compound  space group  system  theory  remark  result
Ti2TaGe2  P4/mbm, #127  -  HSE06  -  density of states within about 0.4 eV of the Fermi level 0.359 states/eV per atom
Cd3SSeTe(010) surface  Cc, #9  d_slab = 7.5 Å  HSE06  -  computed band gap 2.20 eV
ordered Mg0.5Cd0.25Zn0.25S  Cm, #8  -  PBEsol  -  static dielectric constant 8.0
GdOs2Si2  I4/mmm, #139  Fe-for-Os substitution (Fe(Os)), on 1 of 10 sublattice sites  PBEsol  -  lattice constant a 4.110 Å; lattice constant c 9.698 Å; mean distance from the doped site to its 4 nearest neighbours 2.305 Å; change in volume per atom -1.037 %
MnP-type NiGe(010) surface  -  d_slab = 5.1 Å  LDA  -  density of states within about 0.4 eV of the Fermi level 0.544 states/eV per atom
FeZn2  I4/mmm  (110) surface, 7.3 Å film  PBEsol  -  magnetic moment 0.78 μB/atom
TlLaIn2Cl6  R3, #146  -  WC  doubtful: it includes the strain energy of another functional's geometry  formation energy -1.45 eV/atom
NbW2Mo5  I4/mmm, #139  -  r²SCAN  -  density of states within about 0.4 eV of the Fermi level 0.468 states/eV per atom
ZrOTe  P4/nmm, #129  -  HSE06+D3  -  electron effective mass 1.01 m_e
Fe5Ni4  I4/mmm, #139  Ru-for-Fe substitution (Ru(Fe)) (next to 4 Fe and 8 Ni), on 1 of 15 sublattice sites  MS1  doubtful: it includes the strain energy of another functional's geometry  substitution energy 0.51 eV
PtAu2Cu4  I4/mmm, #139  Ag-for-Pt substitution (Ag(Pt)), on 1 of 4 sublattice sites  HISS  -  density of states within about 0.4 eV of the Fermi level 0.214 states/eV per atom
TiAgAl2  P4mm, #99  neutral missing Al atom (V(Al)) (next to 4 Ag and 8 Al), 32 atoms per supercell, pure elements as reference  SG4  doubtful: it includes the strain energy of another functional's geometry  formation energy 0.54 eV